Calculated properties

compound, symmetry, system, functional, remark, result
Si2N2O, Cmc21, "Fe on Si's site, charge -1, spin 5/2, about C1 symmetry, nucleus: Si with 1 O at 1.63 Å and 3 N at 1.67 to 1.74 Å, 2.99 Å from the atom with the most spin", PBEsol on HSE06 geometries, the isotropic part lacks core polarization, isotropic ²⁹Si hyperfine coupling a -3.74 MHz; axial ²⁹Si hyperfine coupling b (A∥ = a + 2b) -0.52 MHz
amorphous SiO₂ with 4.1 OH/nm², -, "reaction [C2H3O2]* + Hf(NO3)4 → NO3* + [C2H3O2]Hf(NO3)3 at a full inhibitor layer of acetic acid (bound by AcOH + OH* → C2H3O2* + H2O; 3.4 per nm²), less one molecule per cell,, 1.45 nm² cell, gas at 10 Pa", transition-state theory on HSE06-D3(BJ)//r2SCAN+rVV10, not checked against measurements; one patch of a glass that a learned potential made; the slab has a lower form; with estimated vibrations, "log10 of the net rate per site in s⁻¹, ignoring competing reactions (150 °C) -15.1; log10 of the net rate per site in s⁻¹, ignoring competing reactions (250 °C) -12.8; log10 of the net rate per site in s⁻¹, ignoring competing reactions (350 °C) -11.2"
monoclinic (P21/c) HfO2 with Gd on 12.5% of the cation sites and Ta on 12.5% of the cation sites, -, "stress-free, one quasi-random Hf24Gd4Ta4O64 cell", LDA, -, mean static permittivity (at fixed strain) 18.7; lowest principal static permittivity (at fixed strain) 15.0; middle principal static permittivity (at fixed strain) 19.5; highest principal static permittivity (at fixed strain) 21.6
Ga₂O₃ in the amorphous phase, -, "O atom (bonded to 3 Ga; 3.12 Å from the defect) at an O vacancy holding one H (charge -1; as H on metal; the missing O was bonded to 3 Ga; nearest metals Ga at 1.3 Å, Ga at 1.6 Å, Ga at 2.6 Å, Ga at 3.5 Å and Ga at 3.5 Å)", r²SCAN, "such values missed their lab check; a learned potential made the glass; metals trap two of the electrons, and in HSE06 such forms are almost never as stable as charge +1", quadrupole coupling C_Q of ¹⁷O 4.69 MHz; field-gradient asymmetry η 0.66